Computed values

Crystal, Symmetry, Case, Functional, Remark, Result
orthorhombic Mg2SnGeN4, "Pmn2_1, #31", "V_N, site 2a at 0 0.36 0.11", r2SCAN with HSE06 band edges, -, unpaired electron number in the q = +3 state 0.00; unpaired electron number in the q = +2 state 1; unpaired electron number in the q = +1 state 0.00; unpaired electron number in the q = 0 state 1
rhombohedral C3S, -, "V_Ca, site 9b at 0.17 0.83 0.78", r2SCAN with HSE06 band edges, "The perfect crystal gains by a distortion that a defect or a carrier set off in another calculation, so it is probably unstable at 0 K, and these numbers are for the undistorted form", unpaired electron number in the q = +1 state 1; unpaired electron number in the q = 0 state 0.00; unpaired electron number in the q = -1 state 1; unpaired electron number in the q = -2 state 0.00
orthorhombic CuP2Se, "Pbca, #61", Br_Se, r2SCAN+rVV10 with HSE06 band edges, further charges may be stable, unpaired electron number in the q = 0 state 1; unpaired electron number in the q = -1 state 0.00
delafossite YCuO2, "R-3m, #166", F_O, r2SCAN with HSE06 band edges, further charges may be stable, unpaired electron number in the q = +1 state 0.00; unpaired electron number in the q = 0 state 1; unpaired electron number in the q = -1 state 0.00